DFT results

Crystal; Symmetry; Theory; Mean interband ε2 from 800 to 2500 nm
rhombohedral CaAu9Bi2; #166; r2SCAN meta-GGA; 42
monoclinic Nb2PtSe4S2; #12; r2SCAN+rVV10; 6.5
monoclinic La4InTe2Se; #10; r2SCAN+rVV10; 18
hexagonal Hf6NiSn2; #189; r2SCAN meta-GGA; 25